Task: estimate the PBE0 result for orthorhombic Al3GaAsSb3 (Amm2, no. 38) (at a pressure of 1 GPa).
Answer: atomic volume 27 Å³/atom

Q: What does PBEsol give for WPtCuZn (F-43m)?
A: The atomic volume is 14 Å³/atom.

Q: What does MACE-MPA-0 (machine-learned potential) give for orthorhombic K4CsClI4 (Immm, no. 71)?
A: The VRH shear modulus G is 5.60 GPa, the E_VRH is 14.38 GPa, the highest Γ-point phonon frequency of the simulation cell is 131.2 cm-1, the energy of mixing ΔE_mix (reference states: Cs5ClI4 and K5ClI4, both in space group Immm) is 9.395 meV atom⁻¹, the ν_H is 0.285 and the aggregate compressional wave velocity V_P is 2.479 km s⁻¹.

Q: What does HSE06 give for Ca3In2Al (Cmmm) (on the lattice of Ca3In2Sn)?
A: The calculated electronic band gap is 0.0 eV.